Simulation summary

At the r2SCAN+rVV10 level, C$_{20}$H$_{22}$Ag$_{2}$F$_{12}$O$_{4}$S$_{4}$ (P$\bar{1}$) shows a shear modulus G of 5.9 GPa, a Young's modulus (Y) of 15.5 GPa, a Poisson's ratio ν of 0.31, a ρ of 2.16 g/cm3, an inverse volume compressibility of 12.9 GPa and an A^U of 0.97.
At the r2SCAN level, Ca$_{2}$Ni$_{2}$Al$_{3}$ (C2/m) shows a Ni quadrupolar coupling magnitude of 12.8 MHz and a highest NQR transition frequency for Ni of 7.34 MHz.
According to r2SCAN, SrCu$_{2}$Ag$_{3}$ (P6/mmm) has an unscreened free-carrier plasma energy ħω_p of 6.26 eV, a smallest eigenvalue of the unscreened plasma frequency tensor of 5.24 eV, a −ε$_{1}$/ε$_{2}$ at 633 nm of 2.1, a solar absorptance at zero transmittance of 25 %, a fraction of daylight transmitted by a 10-nm-thick film of 51 % and a spectral extent of optical hyperbolicity of 0.00 eV.
At the r2SCAN level, MgHfRuRh (F$\bar{4}$3m) shows an unscreened free-carrier plasma energy ħω_p of 5.78 eV, a lowest plasmon energy ħω_pl of 13.90 eV, a −ε$_{1}$/ε$_{2}$ at 633 nm of 0.41, a solar absorptance at zero transmittance of 43 %, a fraction of daylight transmitted by a 10-nm-thick film of 39 % and an average interband dielectric loss factor ε″ over the 800–2500 nm band of 22.
At the r2SCAN level, Fe$_{5}$As (Cmmm) shows a Re(ε) at 633 nm of -4.3 and an imaginary part of the dielectric constant at a wavelength of 633 nm of 21.
According to r2SCAN, Sc$_{2}$GeAs (Cmcm) has an As quadrupolar coupling magnitude of 26.8 MHz and a highest NQR transition frequency for As of 13.4 MHz.
According to r2SCAN, HfTi$_{3}$Rh$_{2}$ (P4mm) (remark: metallic, and in good metals electrons carry most of the heat) has a K/μ of 2.07, a v$_{l}$ of 5.50 km s⁻¹, a v$_{t}$ of 2.98 km s⁻¹, a mean sound velocity v$_{m}$ of 3.32 km s⁻¹, a Debye temperature of 392 K and a glass limit of κ$_{lat}$ of 1.0 W/(m·K).
At the r2SCAN+rVV10 level, C$_{10}$H$_{18}$Cl$_{4}$CuN$_{4}$ (P$\bar{1}$) shows an average Bader volume of N of 13.3 Å3, an average Bader volume of H of 5.6 Å3, an average Bader volume of Cu of 13.0 Å3, an average Bader volume of C of 9.4 Å3 and an average Bader volume of Cl of 32.3 Å3.